formula	symmetry	system	theory	highest spin moment of any atom [Bohr magnetons]
cesium titanium chromium oxide Cs6TiCrO7	Pc, #7	-	PBE+U	1.960
Ca3MnAg5 intermetallic	R-3, #148	-	PBE	4.010
Zr2Ni21B6	Fm-3m	-	PBE	0.000
ScCrMn intermetallic	Amm2, #38	-	PBE	0.010
MgFeAs2O7	C2	-	PBE+U	3.770
yttrium manganese vanadium oxide Y2MnVO6	P2_1/c, #14	-	r²SCAN	3.850
CsFeS2	Immm	+1.5% uniaxial strain along [010]	PBEsol	2.826
HfVTi2O8	Cmmm	on the lattice of HfNbTi2O8	TPSS	0.907
potassium manganese fluoride K2MnF6	Fm-3m, #225	-	HSE06	2.890
molybdenum gallium selenide Mo4GaSe8	F-43m, #216	(001)-plane biaxial strain: +1.6%	LAK	0.254
L12 CuNi3	-	-	PBE	0.523
V3MnP4O16	Pm, #6	-	PBE+U	4.580